{"compound": "α-SnS", "method": "rev-vdW-DF2", "total magnetic moment per atom [μB per atom]": 0.0}